DFT results

Formula; Symmetry; System; experiment; Functional; Remark; Result
Sn4GeTe5; I4; +1% biaxial strain in the (001) plane; -; WC; -; theoretical smallest direct gap 0.647 eV
TeAsI; P2_1/m, no. 11; -; -; HSE06+D3; -; "theoretical smallest direct gap 1.343 eV; hole effective mass mh* harmonically averaged over directions 0.810 m0"
C2Cl4N3P; Cmcm, no. 63; at 0.5 GPa; -; LC-ωPBE; -; theoretical smallest direct gap 10.93 eV
Ag3GeF7; R3m; +1.5% uniaxial strain along [11-20]; -; HSE06; -; theoretical smallest direct gap 2.673 eV
Ag3NbS3Te; R3m, no. 160; on the lattice of Ag3VS3Te; -; HSE06; -; theoretical smallest direct gap 2.723 eV
MgAgAlSe3; Cm, no. 8; -1% uniaxial strain along [010]; -; evGW0@r²SCAN; -; theoretical smallest direct gap 2.401 eV
BeSb2; P2_1/c, no. 14; at 5 GPa; -; PBEsol0; -; theoretical smallest direct gap 1.640 eV
ZrI2; R3m, no. 160; -; ZrI2 (α (β-MoTe2 type), P21/m): band gap = 0.1 eV (approximate, electrical); HSE06+D3(BJ); -; theoretical smallest direct gap 1.680 eV
CdGeI4; C2/m, no. 12; at 8 GPa; -; LDA; -; theoretical smallest direct gap 1.817 eV
ordered InP0.5As0.5; Pm, no. 6; -; -; PBEsol; doubtful: the gap is so narrow that the bands may be crossed or inverted; theoretical smallest direct gap 0.047 eV
NaCoC4O4; I-4m2, no. 119; -; -; HSE06; -; theoretical smallest direct gap 4.962 eV
SiS2; P2_1/c, no. 14; on the lattice of GeS2; -; r²SCANh+SOC; -; theoretical smallest direct gap 3.878 eV
NaLiCrO4; I-4, no. 82; -; -; HLE17; -; theoretical smallest direct gap 2.896 eV
CsKAu2Cl8; C2; +1.5% shear strain between [010] and [001]; -; HSE06; -; "theoretical smallest direct gap 3.385 eV; E_strain 0.129 meV per atom; shear stress component 0.081 GPa"
RbLiCuP; P2_1/m, no. 11; -; -; PBE0; -; theoretical smallest direct gap 2.413 eV
Hf3SSe3Te2; Cm, no. 8; -1.6% biaxial strain in the (100) plane; -; HSE06+D3(BJ); -; theoretical smallest direct gap 0.493 eV